MgCdZn3S5 in R3m by r²SCAN => static permittivity 8.3
Zr4RuCu in Cmmm by r²SCAN => theoretical band gap 0.00 eV
trigonal MnSeF in P3m1, +1.5% shear strain between [11-20] and [1-100] by rVV10 => lowest optical phonon at the zone centre (negative if imaginary) 126.6 cm⁻¹
tetragonal Ni$_{2}$Nb in I4/mmm by MACE-MPA-0 (machine-learned potential) => shear modulus (Hill average) 73.87 GPa, Young's modulus (Hill average) 195.8 GPa, elastic constant C11 216.6 GPa, elastic constant C12 184.8 GPa, elastic constant C13 125.0 GPa, elastic constant C33 397.3 GPa